O₉Pb₃Ti₂Zr (P4mm), +1.5% isotropic strain within the (001) plane by DFT-PBE => mean electron mass 0.93 electron masses
AlNbO4 (P-4m2) by DFT-r2SCAN (remark: doubtful) => mean electron mass 0.75 electron masses
rutile-type Br₂Ca, under 2 GPa by DFT-r2SCAN => mean electron mass 0.75 electron masses
Ga₂InLa₂N₇Sc₂ (Imm2), at the lattice parameters of Y₂Sc₂InGa₂N₇ by DFT-r2SCAN => mean electron mass 0.90 electron masses
Ge₂HfO₈Zr (Pmm2) by DFT-PBE => mean electron mass 0.27 electron masses
GeO₈Si₂Sn (C2), -1.6% strain applied along the [100] axis by r2SCAN+rVV10 => mean electron mass 0.54 electron masses
BaHgSe2 (R-3m) by DFT-PBE => mean electron mass 0.33 electron masses
Mo₂STe₇W₂ (Pm) by DFT-r2SCAN => mean electron mass 0.59 electron masses
KLaMgMoO₆ (F4̄3m) by DFT-PBE => mean electron mass 1.05 electron masses
B₂GaN₂P (Cm) by DFT (LDA) => mean electron mass 0.42 electron masses
HfPtS₂Se₂ (P2/m) by optB88-vdW => mean electron mass 0.41 electron masses
Mg₄STe₃ (P4̄m2) by PBEsol+D3(BJ) => mean electron mass 0.20 electron masses
AlGaIn₂O₆ (Cm) by DFT-PBEsol => mean electron mass 0.22 electron masses
GeSi₁₁ (Cm), at the lattice parameters of SnSi₁₁ by DFT-PBE (remark: doubtful) => mean electron mass 0.28 electron masses
MnSe (R-3m), -1% biaxial strain in the (11-20) plane by DFT-PBEsol (remark: doubtful: the gap is so narrow that the bands may be inverted) => mean electron mass 0.70 electron masses
GeO₆SnZn₂ (R3), +1.5% isotropic strain within the (101̄0) plane by DFT-PBEsol => mean electron mass 0.19 electron masses
LuO₃Y (R3̄c) by DFT-r2SCAN => mean electron mass 0.49 electron masses
In3Al2P4Sb (Cm) by DFT-PBE => mean electron mass 0.10 electron masses
cassiterite (O₂Sn), under 8 GPa by DFT (LDA) => mean electron mass 0.22 electron masses [measured: O2Sn (P42/mnm) at ambient pressure: electron mass 0.3 m_e (density-of-states)]
AlCuO₆Ti₂ (R3), -2.25% (0001) biaxial strain, out-of-plane dimension fixed by DFT-PBEsol (remark: doubtful) => mean electron mass 2.70 electron masses
Na2TaNbO6 (R3), -1% biaxial strain in the (0001) plane by DFT-r2SCAN => mean electron mass 0.77 electron masses
ScAsO4 (I41/a) by DFT-r2SCAN => mean electron mass 0.84 electron masses
ScLu2AlO6 (R3) by BLYP (remark: doubtful) => mean electron mass 0.91 electron masses
vacancy-ordered double perovskite Cl₆Rb₂Sn (Fm3̄m) by WC => mean electron mass 0.49 electron masses
Al₄SSe₃ (P3m1), -1.5% isotropic strain within the (0001) plane by PBE+D3(BJ) => mean electron mass 0.83 electron masses
BaHf₂O₆Pb (P4/mmm), -2% isotropic strain within the (001) plane by DFT-PBE => mean electron mass 0.71 electron masses
AgLiNbO₆Ta (R3), +2% strain applied along the [0001] axis by DFT-PBE (remark: doubtful) => mean electron mass 1.80 electron masses
CrNaSe₂ (C2/m), under 1 GPa by DFT-PBE (remark: not the ground state) => mean electron mass 0.50 electron masses
cubic perovskite F₃KNi by PBE+U => mean electron mass 2.28 electron masses
4H-CSi, +2% isotropic strain within the (112̄0) plane by DFT-r2SCAN => mean electron mass 0.35 electron masses [measured: unstrained CSi (4H, P63mc): electron mass 0.36 m_e (conductivity)]
PbZnO2 (P4/nmm), +2% biaxial strain in the (001) plane by DFT-r2SCAN => mean electron mass 0.29 electron masses
GaIn₃O₆ (R3) by DFT-PBEsol => mean electron mass 0.16 electron masses